DFT results

Sr<sub>2</sub>Ca<sub>2</sub>Zn<sub>3</sub> in R-3m, #166, neutral zinc vacancy defect (Vac<sub>Zn</sub>) (11-fold site), 28-atom cell; GGA-PBEsol; density of states within about 0.4 eV of the Fermi level 0.842 states/eV per atom
MnAu<sub>6</sub>CdAg in Cm, #8; LDA; density of states within about 0.4 eV of the Fermi level 0.311 states/eV per atom; spin polarisation near the Fermi level -12.70 %; largest spin moment on one atom 4.024 μB
Ca<sub>5</sub>Si<sub>2</sub>Bi in Fmmm, #69; r2SCAN+SOC; density of states within about 0.4 eV of the Fermi level 0.297 states/eV per atom
Ta<sub>2</sub>FeB<sub>2</sub> in P4/mbm, #127, neutral boron vacancy defect (Vac<sub>B</sub>), 30-atom cell; HSE06; density of states within about 0.4 eV of the Fermi level 0.267 states/eV per atom; spin polarisation near the Fermi level -3.26 %; net spin moment of the cell 12.58 μB; largest spin moment on one atom 2.708 μB
ScZrBi in I4/mmm, #139, tantalum dopant on a zirconium site (Ta<sub>Zr</sub>), 1 in 10; WC; density of states within about 0.4 eV of the Fermi level 0.963 states/eV per atom
CoCu2Al2 in R3m, Ga substituting for Al (next to 9 Al and 3 Co), 1 in 14; N12; density of states within about 0.4 eV of the Fermi level 0.654 states/eV per atom; spin polarisation near the Fermi level -30.76 %; net spin moment of the cell 5.785 μB; largest spin moment on one atom 0.948 μB
MgYPd<sub>2</sub> in P4/mmm, #123, lead dopant on a magnesium site (Pb<sub>Mg</sub>), 1 in 8; r2SCAN+SOC; density of states within about 0.4 eV of the Fermi level 0.409 states/eV per atom
TaVCrC2 in R3m; MS0; density of states within about 0.4 eV of the Fermi level 0.655 states/eV per atom
Ta<sub>2</sub>Rh<sub>5</sub>Ni in Pbam, #55, neutral nickel vacancy defect (Vac<sub>Ni</sub>), 32-atom cell; HSE12s; density of states within about 0.4 eV of the Fermi level 0.464 states/eV per atom
Y<sub>2</sub>PTe in R3m, #160; r²SCAN; density of states within about 0.4 eV of the Fermi level 0.424 states/eV per atom
ZrIn<sub>2</sub>Ga in P4/mmm, #123, neutral gallium vacancy defect (Vac<sub>Ga</sub>), 32-atom cell; GGA-PBEsol; density of states within about 0.4 eV of the Fermi level 0.443 states/eV per atom
Ta2RuCo3Ni2 in Cmmm; PBEsol+SOC; density of states within about 0.4 eV of the Fermi level 0.833 states/eV per atom; largest spin moment on one atom 0.714 μB; largest orbital moment on one atom, in size 0.042 μB